First-principles data

According to r²SCAN+U shifted to the HSE06 gap, VTi2Sr3O9 (space group C2/m) has a n (λ = 589 nm, E at 48° to b) of 2.30, a n (λ = 589 nm, E at 42° to b) of 2.31 and a refractive index at 589 nm for light polarized at 44° to a of 2.34.

According to r²SCAN shifted to the HSE06 gap, Al2ScNa3Se6 (space group C2/m) has a n∞ of 2.45, an optical dielectric constant of 6.00, a refractive index at 589 nm of 2.62, an optical anisotropy Δn in the long-wavelength limit of 0.164, a birefringence at 589 nm of 0.244 and a direct absorption edge (α = 1 μm⁻¹) of 2.75 eV.

According to r2SCAN, Ag9Mg3Sr (space group C2/m) has a color coordinate L* of 94, a CIELAB a* of 0.00, a yellowness (b*) of 2 and a CIELAB chroma C* of 2.

According to r2SCAN, Co3Ca3N5 (space group P-1) has an elastic stiffness constant C24 of -6.0 GPa, an elastic stiffness constant C25 of -5.2 GPa, an elastic stiffness constant C26 of 7.5 GPa, an elastic stiffness constant C34 of 8.6 GPa, an elastic stiffness constant C35 of -25.4 GPa and an elastic stiffness constant C36 of 5.2 GPa.

At the r²SCAN+rVV10 level, C13H22O2 (space group Cc) shows a ΔE_hull of 139 meV/atom, a cohesion energy of 4.44 eV/atom and a mass per unit volume of 1.21 g/cc.

According to r²SCAN shifted to the HSE06 gap, Zn2AgCaF8 (space group I-4m2) has a refractive index at 589 nm (E ⊥ c) of 1.83 and an index of refraction along c at a wavelength of 589 nm of 1.58.

At the r2SCAN level, Ir2CoScB (space group P4/mmm) shows a plasma frequency ωp of 3.52 eV, a root-mean-square Fermi velocity of 4.67 ×10⁵ m/s, a ρ·λ of 20.3 ×10⁻¹⁶ Ω m², a minimum plasma frequency of 2.72 eV, a maximum plasma frequency of 4.72 eV and a ρλ product along the best axis of 12.9 ×10⁻¹⁶ Ω m².

At the r²SCAN shifted to the HSE06 gap level, HfAs2O7 (space group P21/c) shows a n∞ of 1.69, an optical dielectric constant of 2.86, a refractive index at 589 nm of 1.71, an optical anisotropy Δn in the long-wavelength limit of 0.019, a birefringence at 589 nm of 0.020 and a Vd of 50.